First-principles data

With HSE06 on r²SCAN geometries, we obtain for an O atom (bonded to 3 In and 1 Zn at 2.00 to 2.20 Å) in amorphous InGaZnO4 (defect-free, quenched sample 2) (remark: such values missed their lab check; a learned potential made the glass) a ¹⁷O quadrupole coupling C_Q (eQV_zz/h) of -1.71 MHz.